Computed values

| Formula | Space group | Functional | Mean Mg Bader volume [Å^3] | Mean Hf Bader volume [Å^3] | Mean Ir Bader volume [Å^3] |
|---|---|---|---|---|---|
| Mg2HfIr3 | Cmmm | r2SCAN | 4.9 | 11.6 | 24.0 |